First-principles data

SiO2 on (001) silicon (model 3), Si atom (bonded to 3 O at 1.62 to 1.65 Å; 0.0 Å from the defect's centre; 3.6 Å into the amorphous SiO2 from the interface) at a Si dangling bond (backed by three O) (charge 0; spin moment 1 μB; 3.6 Å into the amorphous SiO2 from the interface) in a stack; DFT-HSE06 (remark: one small model of the interface); ground-state intrinsic atomic orbital charge q_IAO of Si: 1.40 e